formula & theory & energy difference for the hop (final minus initial) [eV] & E$_{mig}$ [eV] \\
\hline
C making the Si(0)-Si(+3)-O diffusion jump at the (110)-oriented Si/SiO$_{2}$ boundary subjected to -3.5% strain (structural model A, entry no. 62: 2.34 Å Si-Si bond, 150° Si-O-Si angle) & HSE06 (CP2K, on relaxed structures, mesh: 1) & 3.61 & 3.65 \\
hop of sulfur along Si(III)-O-Si(IV) (across site 12, bond angle of 136° at O) at the model C interface between silicon (110) and SiO$_{2}$ under -0.1% strain & r2SCAN (CP2K, relaxed) & -0.149 & 0.872 \\
O hopping along Pb(for Si⁰)-Si²⁺-CH2(for O) at a Si(111)/SiO2 interface, model C (entry 45: Si-Si 2.42 Å, Si-O-Si 139°) & r2SCAN (VASP, relaxed) & 1.16 & 3.60 \\
N hopping along O-Si⁴⁺-S(for O) at a Si(111)/SiO2 interface, model A (around 10: Si-O-Si 133° and 122°) & PET-MAD (a learned potential) & -1.71 & 1.74 \\
Te hopping along O-Si⁴⁺-O in amorphous SiO2, model C (around 38: Si-O-Si 127° and 138°) & r2SCAN (CP2K, on a learned potential's structure) & -1.41 & 0.456 \\
Be hopping along Si⁰-Si²⁺-O at a Si(001)/SiO2 interface, model B (entry 21: Si-Si 2.35 Å, Si-O-Si 142°) at -1.5% strain & PET-MAD (a learned potential) & -0.507 & 0.303 \\
O migrating along the Si⁰–Si³⁺–O path at the Si(111)/SiO$_{2}$ interface (model E, entry 33, Si–Si = 2.43 Å, Si–O–Si = 131°) & r2SCAN (CP2K, on a learned potential's structure) & 6.50 & 6.66 \\
Zn diffusion along Si⁴⁺–O–Si⁴⁺ in a-SiO$_{2}$ (model B, crossing 44, ∠Si–O–Si = 151°) at strain ε = +10.0% & PET-MAD (a learned potential) & 0.594 & 2.31 \\